Simulation summary

## orthorhombic perovskite barium titanium oxide, point defect Na<sub>Ti</sub>, on 1 of 8 sublattice sites
AK13 results
net spin magnetization integrated over the cell: 2.999 μ_B
max. atomic spin moment m<sub>s</sub>: 0.283 μ_B

## tetragonal digallium pentatelluride (No. 87), point defect Nb<sub>Te</sub> (3-fold site), on 1 of 20 sublattice sites
TASK results
net spin magnetization integrated over the cell: 0.989 μ_B
max. atomic spin moment m<sub>s</sub>: 0.861 μ_B

## trigonal Al<sub>3</sub>B<sub>3</sub>P<sub>4</sub>As<sub>2</sub> (No. 156), neutral point defect V<sub>B</sub> (next to 4 P), 48-atom supercell
HSE06 results
remark: doubtful
net spin magnetization integrated over the cell: 0.500 μ_B
max. atomic spin moment m<sub>s</sub>: 0.053 μ_B

## tetragonal dimagnesium titanate, point defect Mn<sub>Ti</sub>, on 1 of 4 sublattice sites
PBEsol+SOC results
net spin magnetization integrated over the cell: 3.001 μ_B
max. atomic spin moment m<sub>s</sub>: 2.738 μ_B
maximum on-site orbital magnetic moment (absolute value): 0.020 μ_B

## MgScCrS4 (Imma), neutral Sc-on-Mg antisite, 28-atom cell
mTASK results
net spin magnetization integrated over the cell: 13 μ_B
max. atomic spin moment m<sub>s</sub>: 3.552 μ_B

## tetragonal YCu<sub>2</sub>BiO<sub>2</sub>Se<sub>2</sub> (No. 99), point defect Zr<sub>Y</sub>, on 1 of 4 sublattice sites
r2SCAN results
remark: doubtful: the moment doesn't fit the electron count, so bands are partly filled on this k-mesh
net spin magnetization integrated over the cell: 0.778 μ_B
max. atomic spin moment m<sub>s</sub>: 0.300 μ_B

## rhombohedral ordered InP<sub>0.75</sub>Sb<sub>0.25</sub> (No. 160), neutral point defect V<sub>Sb</sub>, 32-atom supercell
r2SCAN results
remark: doubtful
net spin magnetization integrated over the cell: 0.481 μ_B
max. atomic spin moment m<sub>s</sub>: 0.045 μ_B

## face-centered cubic cobalt metal, point defect W<sub>Co</sub>, on 1 of 27 sublattice sites
PBEsol results
remark: doubtful
net spin magnetization integrated over the cell: 38.09 μ_B

## MoPt4Ni3 (C2/m), neutral Pt-on-Ni antisite (next to 4 Ni and 8 Pt), 32-atom cell
r2SCAN results
remark: doubtful
net spin magnetization integrated over the cell: 10.6 μ_B

## orthorhombic Rb<sub>4</sub>Au<sub>2</sub>SbBi (No. 38), point defect Cd<sub>Au</sub>, on 1 of 8 sublattice sites
HSE06 results
remark: doubtful
net spin magnetization integrated over the cell: 0.250 μ_B
max. atomic spin moment m<sub>s</sub>: 0.027 μ_B

## rhombohedral Ca<sub>3</sub>GeN<sub>3</sub> (No. 148), neutral point defect V<sub>N</sub>, 28-atom supercell
r2SCAN results
net spin magnetization integrated over the cell: 1 μ_B
max. atomic spin moment m<sub>s</sub>: 0.031 μ_B

## Ga6P3AsSb2 (P3m1), neutral Sb vacancy (site 2 of 2), 36-atom cell
mBEEF results
remark: doubtful
net spin magnetization integrated over the cell: 0.374 μ_B
max. atomic spin moment m<sub>s</sub>: 0.039 μ_B

## TlGeVCl6 (P312), neutral O interstitial, 27-atom cell
r2SCAN results
net spin magnetization integrated over the cell: 4 μ_B
max. atomic spin moment m<sub>s</sub>: 1.641 μ_B

## Lu2ScAlO6 (R3), Hf substituting for Sc, 1 in 4
PBEsol results
net spin magnetization integrated over the cell: 1 μ_B
max. atomic spin moment m<sub>s</sub>: 0.093 μ_B

## β-Al2TiO5 (Cmcm), Ni substituting for Al, 8.33% Ni
DD-RSH-CAM results
net spin magnetization integrated over the cell: 1 μ_B

## trigonal LiZrMn<sub>2</sub>Se<sub>6</sub> (No. 164), neutral point defect Zr<sub>i</sub>, 30-atom supercell
HSE12s results
net spin magnetization integrated over the cell: 24.57 μ_B
max. atomic spin moment m<sub>s</sub>: 4.490 μ_B